Computed values

Hg<sub>3</sub>In<sub>3</sub>As<sub>2</sub>PSe<sub>3</sub> (space group #8); PET-MAD-S 1.6 (machine-learned potential) (remark: without LO-TO splitting); top optical phonon: 310 cm-1
V2S5 (space group P21/m), -0.5% biaxial strain in the (001) plane; r2SCAN+D3(BJ) (remark: without LO-TO splitting); top optical phonon: 563 cm-1
PbHgSTe (space group #25), lattice parameters set to CdHgSTe values; DFT (PBEsol) (remark: without LO-TO splitting); top optical phonon: 295 cm-1
Hf2Mn3Fe (space group R-3m), +1% uniaxial strain along [0001]; SevenNet-l3i5 (machine-learned potential) (remark: without LO-TO splitting); top optical phonon: 269 cm-1